Simulation summary

monoclinic Cl6 Pd1 Pu1 in C2/m
functional: r2SCAN+rVV10
distance to the next valence band of its spin: 0.09 eV